Calculated properties

[SG4] Pb₃Zn₄Se₇ (Cm, No. 8): calculated direct gap E_g,dir = 1.198 eV
[optB88-vdW] C2N2S2 (P212121): calculated direct gap E_g,dir = 2.421 eV